## BaCuN (space group I4/mmm, no. 139)
r2SCAN+rVV10 results
formation energy: -0.51 eV per atom

## CHf₂HgS₂ (space group R3̄m, no. 166)
r2SCAN+rVV10 results
density: 8.98 g/cm³
energy above competing phases: 103 meV/atom
cohesive energy: 5.84 eV/atom
states at Fermi level: 0.20 per eV per atom

## CaCu (space group Pm-3m)
r²SCAN results
volume: 22.0 Å³ per atom

## Sr2FeH6 (space group Fm-3m)
r²SCAN results
calculated band gap: 1.86 eV